Calculated properties

When the Ta(CH3)3Cl2 adsorbate on the Si termination of TaSi2(10-12) with an existing N(CH3)2 adlayer (3.9 N(CH3)2 nm⁻²) (1.53 nm² cell) is calculated with optB88-vdW//rev-vdW-DF2 (remark: a rough estimate, and no saddle; the path's top lies elsewhere), the E_barrier for adlayer penetration, from the gas phase is 2.19 eV. We ran RPBE//rev-vdW-DF2 on IrCl3 on the Si-terminated IrSi(011) surface (axes b < a < c) with a precoverage of 7.6 Cl per nm² (1.57 nm² cell) (remark: a rough estimate, and no saddle; the path's top lies elsewhere) and found that its E_barrier for adlayer penetration, from the gas phase is 2.88 eV.